At the B3LYP-D4/C-PCM level, INT3 of Si-N bond cleavage in the SiF3-NHSi(CH3)3 cluster model of SiCN by HF in aqueous solution (3 further explicit waters, etchant at 1 mol/L, associative path; at this point: adduct) shows a Si-N distance (bond to the leaving group) of 1.931 Å, a Si-O distance (new bond) of 1.882 Å and an angle between the new bond and the bond to the leaving group of 87 degrees.
At the r²SCAN+rVV10 level, the band of the skeletal bend at N bonded to two C, Hf and Ru (one mode per cell) at the reacting site after the step Hf(NMe2)4 → Hf(NMe2)3* + NMe2* on Ru(0001) with 0.25 ML of O in hcp hollows, (2×2) (simulation cell of 1.0 nm²) (remark: such values missed their lab check in r2SCAN+rVV10; the product may have lower forms) shows a harmonic wavenumber of 441 cm-1 and a harmonic wavenumber with D in place of H of 377 cm-1.
According to B3LYP-D4/C-PCM, the first transition state in the aqueous cleavage of the W-N bond of WO2(OH)-NHWO2OH (a cluster model of the oxidised surface of a nitride of W) by F⁻ (3 further explicit waters, etchant at 1 mol/L, a path on which the metal first binds the new group; at this point: W-F forms and H transfer) has a W-N distance (bond to the leaving group) of 2.058 Å, a magnitude of the imaginary frequency of 42 cm-1, a W-F distance (forming bond) of 2.709 Å and an angle between the forming bond and the bond to the leaving group of 69 degrees.
According to optB88-vdW//rev-vdW-DF2, the CH3OH* → CH3O* + H* step on an Rh(111) slab with 2.5 Me-amd per nm² already adsorbed (1.57 nm² cell, Me-amd: N,N'-dimethylacetamidinate) (remark: the same calculation in rev-vdW-DF2 missed its lab check on clean surfaces' barriers; it binds differently on the clean surface; the clean surface's cell may differ in width) has an energy of the transition state less that on the clean surface, both relative to the gas of -0.19 eV.
At the r²SCAN-D4//ωB97X-D3(BJ) level, the gas-phase protolysis Rh(EtCp)(CO)2 + CH3OH → Rh(CH3O)(CO)2 + EtCpH (EtCpH: 1-ethylcyclopentadiene) (remark: the same calculation in ωB97M-V missed its lab check on activation energies; the saddle lies below the separated products) shows an activation enthalpy at 298 K (from separated reactants, singlet path) of 72.8 kJ/mol.
At the RPBE on r²SCAN geometries level, substitutional hafnium on an tungsten site in a-W4N (site-averaged) (remark: not checked against measurements; a learned potential made the glass; only 2 sites gave a value; sites were chosen for an easy hop of the host's atom) shows a binding energy to a neighbouring W vacancy (positive if they attract) of 0.46 eV and an activation energy of the vacancy hop relative to W's own (barrier difference less binding) of -1.33 eV.
According to PBE0-D3(BJ)/SMD//B3LYP-D4, the aqueous cleavage of the Si-Ge bond of SiH(GeH3)(OH)-GeH3 (a cluster model of SiGe) by water (helped by NH3) (3 further explicit waters, etchant at 1 mol/L, associative path) (remark: this method missed its lab check; in ωB97M-V/SMD it lies below a neighboring minimum, so is no barrier from that side) has a Gibbs energy of the second transition state relative to the separated reactants (Si-Ge breaks, 25 °C) of 40.9 kJ/mol.
According to ωB97M-V/SMD//B3LYP-D4, the aqueous oxidation of the Al-N bond of AlCl2(H2O)-NH2 (a cluster model of AlN) by H2O2 (3 further explicit waters, etchant at 1 mol/L, multistep oxidation) (remark: this method missed its lab check; includes the metal's uptake of water; the metal may hold too few waters) has an electronic energy of the reactant complex relative to the separated reactants of -73.3 kJ/mol, an electronic energy of the first transition state relative to the separated reactants (Al-O forms and H transfer) of -6.0 kJ/mol, an electronic energy of the intermediate relative to the separated reactants (with the bond whole and a new group other than water on the metal) of -67.3 kJ/mol and an electronic energy of the product complex relative to the separated reactants of -156.4 kJ/mol.
According to r²SCAN on HSE06 geometries, B on Al's site next to Zr on Al's site in wurtzite AlN (space group P63mc) (charge 0, spin 1/2, about C1 symmetry, nucleus: Al with 4 N at 1.87 to 1.94 Å, 2.89 Å from the atom with the most spin) has a quadrupole coupling eQVzz/h of ²⁷Al of -4.25 MHz and a net spin on the atom (in its Voronoi cell) of 0.059 electrons.
At the HSE06 level, N on O's site next to N on O's site in monoclinic HfO2 (space group P21/c) (on the O site with 4 Hf neighbours at a mean 2.20 Å and the O site with 4 Hf neighbours at a mean 2.20 Å, net spin 0 μB at charge 0 and 1 μB at charge -1, in a metastable form at charge 0) (remark: one charge is never the lowest (negative U)) shows a mass-weighted displacement ΔQ between the charge states (0/-1) of 4.87 amu^½ Å and a largest displacement of an atom between the charge states (0/-1) of 0.44 Å.
According to r²SCAN + one-dimensional multiphonon theory with HSE06 coupling, a substitutional Al impurity complexed with a substitutional Te impurity in diamond cubic Si (N↑ − N↓ equivalent to 0 μB at q = +1 and 1 μB at q = 0) (remark: depends on the cell's size; other routes probably dominate; near or past the s-wave limit, so it only shows fast capture; such values missed their lab check badly, and real capture can be far faster) has a direct multiphonon capture cross-section at 300 K (electron capture at charge +1) of 3.5e-13 cm².
According to RPBE//rev-vdW-DF2, the formation of Mo(NH3)P(PF3)2* and PF3* from Mo(NH3)P(PF3)3* on the Mo/N-terminated (001) facet of β-phase Mo2N (remark: this method puts whole depositions too far uphill) has a reaction energy (each species adsorbed separately) of -0.83 eV.
According to r²SCAN ΔSCF on HSE06 geometries, a Si atom (bonded to 2 O at 1.57 to 1.61 Å, 1 H at 1.67 Å and 1 N at 1.68 Å; bonded to the added H; 1.5 Å into the amorphous SiO2 from the interface at the Si face (0001) of 4H-SiC) at an O vacancy with added H (charge +1; 0.8 Å into the amorphous SiO2 from the interface at the Si face (0001) of 4H-SiC) in a stack of nitrided SiO2 on the polar faces of 4H-SiC (remark: atoms' shifts narrowly missed their lab check; one small model of the interface; a lower structure may be missing; the frozen core made Si's shifts 12% too large in test molecules; includes this model's interface dipole) has a core-level Si 2p binding-energy shift (relative to the mean line inside the 4H-SiC without the defect) of 2.75 eV.
According to r2SCAN, a Ga atom (bonded to 4 O; 3.87 Å from the defect) at interstitial H (charge -1; as H on metal; nearest metals Zn at 1.6 Å, Zn at 1.8 Å, Ga at 3.2 Å, Ga at 3.4 Å and Zn at 3.5 Å) in Ga-Zn-O in the amorphous phase (Ga:Zn at. ratio 1:2) (remark: not checked against measurements; a learned potential made the glass; usually not the lowest form at this charge; includes a lasting rearrangement of the glass; without the cell's charged background, about 0.2 eV higher per unit of positive charge; with the core hole its sign may differ) has an initial-state Ga 1s binding-energy shift (relative to its element's mean in the defect-free film) of 0.21 eV and an initial-state Ga 1s binding-energy shift (relative to the same atom without the defect) of -0.01 eV.
According to r²SCAN+rVV10, the band of the O-H stretch of weakly hydrogen-bonded OH bonded to Si (the highest in wavenumber of 3 such; one mode per cell) at the reacting site after the step Hf-O-H* + HfCl4 → Hf-O-HfCl3* + HCl (earlier: HfCl4 binds at O-H and loses Cl as HCl, then H2O replaces the grafted group's Cl with OH, releasing HCl (three times)) on (101)-oriented alpha-cristobalite SiO2 with 4.9 Q3 Si-OH surface sites per nm² (simulation cell of 1.6 nm²) (remark: not checked against measurements; the product may have lower forms) has an infrared intensity (per cell, field normal to the surface) of 12 km/mol.
At the HSE06 level, H_i near the a-Y2O3/a-SiO2 interface (in a-Y2O3, 5.6 Å from interface 2, nearest neighbours 1 O + 1 Y (q = +1) and 4 Y (q = -2)) (remark: one site in one model; a metastable level; the H stays a proton, with its electrons on the stack's own atoms; this method missed its lab check; includes rebonding) shows a vertical level above valence band of amorphous Y2O3 (charge +1 to 0) of 5.19 eV, a relaxation energy after the vertical transition (charge +1 to 0) of 1.34 eV, a vertical level above valence band of amorphous Y2O3 (charge 0 to +1) of 2.55 eV, a relaxation energy after the vertical transition (charge 0 to +1) of 1.31 eV and a mass-weighted displacement ΔQ between the charge states (+1/0) of 5.9 amu^½ Å.
According to PBE0-D3(BJ)//ωB97X-D3(BJ), the insertion reaction MoOCl4 + SiHCl → MoO(SiHCl2)Cl3 in the gas phase (remark: the same calculation in ωB97M-V missed its lab check on transition metals' reaction enthalpies) has a reaction enthalpy at 298 K of -267.3 kJ/mol.
According to r2SCAN, an O vacancy with added 2 F near the interface of HfSiO4 on Si(001) (0.4 Å into the amorphous HfSiO4 from interface 1, the upper (001) face of Si against HfSiO4) (remark: one site in one model; not checked against measurements) has a binding energy (positive if bound) relative to 2 free F atoms (charge 0 before and after) of 10.66 eV, a binding energy (positive if bound) relative to 2 free F atoms (Fermi level at the VBM of Si) of 10.66 eV, a binding energy (positive if bound) relative to 2 free F atoms (Fermi level at mid-gap of Si) of 10.66 eV and a binding energy (positive if bound) relative to 2 free F atoms (Fermi level at the CBM of Si) of 10.66 eV.
At the r²SCAN+rVV10//rev-vdW-DF2 level, Ta(CH3)3Cl2* dissociation to Ta(CH3)2Cl2* and CH3* on the Si-terminated TaSi2(10-12) surface at a precoverage of 13.8 H nm⁻² (A = 1.53 nm²) (remark: the same calculation in rev-vdW-DF2 missed its lab check on clean surfaces' barriers; the surface itself rearranges) shows an activation barrier from the adsorbed reactant of 0.96 eV and an energy of the transition state relative to the gas-phase reactant of 0.34 eV.
At the rev-vdW-DF2 level, the band of the rock of NH2 bonded to Si (one mode per cell) at the reacting site before the step N-H* + N-HfCl3* → (N)2HfCl2* + HCl (earlier: HfCl4 binds at N-H and loses Cl as HCl) on β-Si3N4(0001) (NH2: 6.0 nm⁻², NH: 6.0 nm⁻²) (simulation cell of 1.5 nm²) (remark: not checked against measurements; less sure, as it couples to atoms that were held) shows an infrared intensity (per cell, field normal to the surface) of 0.5 km/mol.
At the r2SCAN level, a Ga atom (bonded to 4 O; to 5 O without the defect; 3.35 Å from the defect) at interstitial H (charge -1; as H on metal; nearest metals Zn at 1.7 Å, Zn at 1.7 Å, Ga at 2.9 Å, Zn at 3.1 Å and Ga at 3.4 Å) in amorphous indium gallium zinc oxide with an atomic ratio of In:Ga:Zn = 1:3:6 (remark: such values missed their lab check; a learned potential made the glass; usually not the lowest form at this charge; the sign means little, as η is near 1) shows a quadrupole coupling C_Q of ⁷¹Ga of -27.7 MHz and a field-gradient asymmetry η of 0.95.
At the r2SCAN level, an O atom (bonded to 1 In and 2 Ga; 2.87 Å from the defect) at an O vacancy holding two H (charge +2; as one H on metal and a hydroxyl; the missing O was bonded to 2 In and 2 Ga; nearest metals Ga at 1.9 Å, In at 2.2 Å, In at 2.3 Å, Ga at 3.3 Å and Ga at 3.5 Å) in amorphous In-Ga oxide (In:Ga = 2:1) (remark: not checked against measurements; a learned potential made the glass; without the cell's charged background, about 0.2 eV higher per unit of positive charge; with the core hole its sign may differ) shows an initial-state O 1s binding-energy shift (relative to its element's mean in the defect-free film) of 0.29 eV and an initial-state O 1s binding-energy shift (relative to the same atom without the defect) of 0.23 eV.
According to r²SCAN+rVV10, OH adsorbed on bare tetragonal W2N(001), of the β-Mo2N type (coverage 0.68 per nm², intact) (remark: the clean slab may have lower forms; the surface is metastable, as it has a lower form; a bond of the surface opens) has a shortest bond from adsorbate O to surface W of 2.17 Å and a largest change in O-H bond length on adsorption of -0.006 Å.
At the CCSD(T)//ωB97X-D3(BJ) level, the gas-phase protolysis ZrClI3 + HI → ZrI4 + HCl (remark: the same calculation in ωB97M-V missed its lab check on transition metals' reaction enthalpies) shows a reaction enthalpy at 298 K of 5.6 kJ/mol.